Calculations on tetragonal RhIrPt₆ [P4/mmm] with r2SCAN yield a mean imaginary dielectric constant ε₂ due to interband transitions at wavelengths of 800 to 2500 nm of 55. Calculations on monoclinic Hf₂NiSi₂ [C2/m] with r2SCAN yield a mean imaginary dielectric constant ε₂ due to interband transitions at wavelengths of 800 to 2500 nm of 28. Calculations on orthorhombic Sr₃Ga₈ [Immm] with r2SCAN yield a mean imaginary dielectric constant ε₂ due to interband transitions at wavelengths of 800 to 2500 nm of 25. Calculations on tetragonal TaNbRhAu [P4mm] with r2SCAN yield a mean imaginary dielectric constant ε₂ due to interband transitions at wavelengths of 800 to 2500 nm of 36. With r²SCAN+rVV10, we obtain for trigonal Ba₃Pt₂Zn₂As₄ [P3̄m1] a mean imaginary dielectric constant ε₂ due to interband transitions at wavelengths of 800 to 2500 nm of 6.7. Calculations on LaZnSi [Pmmm] with r2SCAN yield a mean imaginary dielectric constant ε₂ due to interband transitions at wavelengths of 800 to 2500 nm of 19. Calculations on CoZnAs [P4/nmm] with r2SCAN yield a mean imaginary dielectric constant ε₂ due to interband transitions at wavelengths of 800 to 2500 nm of 20. With r2SCAN, we obtain for Fe3Al4 [I4/mmm] a mean imaginary dielectric constant ε₂ due to interband transitions at wavelengths of 800 to 2500 nm of 18. With r2SCAN, we obtain for orthorhombic Sc₂HfRh₃Si₃ [Amm2] a mean imaginary dielectric constant ε₂ due to interband transitions at wavelengths of 800 to 2500 nm of 23. Calculations on La2Pt3SnGe4 [P-4m2] with r2SCAN yield a mean imaginary dielectric constant ε₂ due to interband transitions at wavelengths of 800 to 2500 nm of 29. With r2SCAN, we obtain for rhombohedral Hf₈C₄N [R3̄m] a mean imaginary dielectric constant ε₂ due to interband transitions at wavelengths of 800 to 2500 nm of 28. With r2SCAN, we obtain for tetragonal LaScMgGe₂ [I4̄m2] a mean imaginary dielectric constant ε₂ due to interband transitions at wavelengths of 800 to 2500 nm of 27. With r2SCAN, we obtain for Ba2PdPt4As3 [P-4m2] a mean imaginary dielectric constant ε₂ due to interband transitions at wavelengths of 800 to 2500 nm of 22. Calculations on monoclinic Sr₂MgPt₂Sn₃ [Cm] with r2SCAN yield a mean imaginary dielectric constant ε₂ due to interband transitions at wavelengths of 800 to 2500 nm of 30. Calculations on rhombohedral Ba₂Ag₂Br [R3̄m] with r²SCAN+rVV10 yield a mean imaginary dielectric constant ε₂ due to interband transitions at wavelengths of 800 to 2500 nm of 12. Calculations on Cu3Ag5 [P4mm] with r2SCAN yield a mean imaginary dielectric constant ε₂ due to interband transitions at wavelengths of 800 to 2500 nm of 8.4. Calculations on rhombohedral Sc₈C₃NS₃ [R3̄m] with r2SCAN yield a mean imaginary dielectric constant ε₂ due to interband transitions at wavelengths of 800 to 2500 nm of 8.2. With r2SCAN, we obtain for orthorhombic Sc₂Cu₂Ge₃ [Cmcm] a mean imaginary dielectric constant ε₂ due to interband transitions at wavelengths of 800 to 2500 nm of 27. Calculations on tetragonal Pt₅ZnAs [P4/mmm] with r2SCAN yield a mean imaginary dielectric constant ε₂ due to interband transitions at wavelengths of 800 to 2500 nm of 38. With r2SCAN, we obtain for monoclinic MgPdSi₂ [P2₁/m] a mean imaginary dielectric constant ε₂ due to interband transitions at wavelengths of 800 to 2500 nm of 14. With r2SCAN, we obtain for monoclinic Ca₃AgSi₃ [C2/m] a mean imaginary dielectric constant ε₂ due to interband transitions at wavelengths of 800 to 2500 nm of 9.9. With r2SCAN, we obtain for tetragonal BaAgIn₂Ge [I4mm] a mean imaginary dielectric constant ε₂ due to interband transitions at wavelengths of 800 to 2500 nm of 21. Calculations on tetragonal Pd₈Sn₂Te [I4/mmm] with r2SCAN yield a mean imaginary dielectric constant ε₂ due to interband transitions at wavelengths of 800 to 2500 nm of 40. With r2SCAN, we obtain for CrCo2GaC [P4/mmm] a mean imaginary dielectric constant ε₂ due to interband transitions at wavelengths of 800 to 2500 nm of 21.